| Crystal | Space group | Theory | Remark | Energy of mixing from Sn2S3Se and Sn2S3Te in the P-3m1 structure [meV/atom] |
|---|---|---|---|---|
| ordered SnS1.5Te0.25Se0.25 | P3m1 | DFT-LDA | doubtful: it includes the strain energy of another functional's geometry | 2.844 |